When S substituting for N (site 3 of 7) in Y2Sc3In2N7 [R3m] (1 in 21) is calculated with r2SCAN, the lattice constant a is 3.338 Å, the lattice constant c is 56.30 Å, the mean distance from the doped site to its 6 nearest neighbours is 2.556 Å and the change in volume per atom is 2.257 %. When a (100)-oriented surface of PdYBC [No. 129] (7.4 Å film) is calculated with BEEF-vdW, the density of states within about 0.2 eV of the Fermi level is 0.269 states/eV per atom.